DFT results

1. the reaction acac* → CH3C(O)CHC(CH2)O* + H* on Ru(10-11), acac: acetylacetonate: optB88-vdW//rev-vdW-DF2 (remark: the same calculation in rev-vdW-DF2 missed its lab check) barrier height from the adsorbed reactant to the transition state 0.17 eV